formula	space group	system	theory	remark	E_form [eV]
Cs4HgP2	R-3m	neutral P-on-Hg antisite, 28-atom cell, from the pure elements	DFT-PBEsol	-	0.4
Pt2CuAl	P4/mmm	neutral Al-on-Pt antisite, 32-atom cell, from the pure elements	BEEF-vdW	doubtful: it includes the strain energy of another functional's geometry	0.7
BaCeN2	P63/mmc	neutral Cu interstitial, 32-atom cell, from the pure elements	PBEsol+D3(BJ)	doubtful: it includes the strain energy of another functional's geometry	2.3
PtNi3	Cmmm	neutral interstitial H, 32-atom cell, Ni-rich	DFT-PBEsol	-	0.2
YPd4Ga8	C2/m	neutral Ga-site vacancy (14-fold site), 26-atom cell, from the pure elements	DFT-r2SCAN	-	0.9
TaPt2S3Se3	P3m1	neutral Ta-site vacancy, 36-atom cell, from the pure elements	DFT (LDA)	doubtful: it includes the strain energy of another functional's geometry	3.4
Cs2UO2Cl4 (caesium uranyl chloride)	C2/m	neutral Cs-site vacancy, 36-atom cell, from the pure elements	DFT-PBEsol	-	5.4
MnCoGa2	P4/mmm	neutral Co-site vacancy, 32-atom cell, from the pure elements	DFT-PBEsol	-	0.5
V2AlN	P63/mmc	neutral V vacancy, 32-atom cell, from the pure elements	MS-B86bl	doubtful: it includes the strain energy of another functional's geometry	1.7
HfZrN2O	I4mm	neutral N-site vacancy, 25-atom cell, from the pure elements	rev-vdW-DF2	doubtful: it includes the strain energy of another functional's geometry	4.2
Ga6AlP3As4	Cm	neutral As-site vacancy (site 1 of 4), 42-atom cell, from the pure elements	DFT-HSE06	doubtful: it includes the strain energy of another functional's geometry	3.7
MgTi2FeIr2Ga2	P-4m2	neutral Ti-on-Ga antisite, 32-atom cell, from the pure elements	DFT-r2SCAN	-	-0.1
Al4Ta2C5	C2/m	neutral Al-site vacancy (4-fold site), 33-atom cell, from the pure elements	DFT-r2SCAN	-	4.6
NbMo4SSe9	-	neutral Mo-on-Se antisite (site 2 of 5) in a sheet, 30-atom cell, from the pure elements	PET-OMat-S (machine-learned potential)	-	4.7
Li2BaCaP2	P-3m1	neutral P-site vacancy, 54-atom cell, from the pure elements	MACE-MPA-0 (machine-learned potential)	-	3.5
MgRh2In	P4/mmm	neutral In-site vacancy, 32-atom cell, from the pure elements	r²SCAN+SOC	doubtful: it includes the strain energy of another functional's geometry	4.1